Calculated properties

When LuGaO3 in C2/m, No. 12 is calculated with r²SCAN (remark: doubtful), the orientationally averaged effective hole mass (harmonic average) is 1.652 m0.